DFT (r2SCAN) predicts that scandium rhodium phosphide (ScRhP) in P6̄2m has a reflectance at 450 nm of 45 %, a reflectance at 550 nm of 43 %, a reflectance at 633 nm of 45 % and a reflectance at 650 nm of 46 %.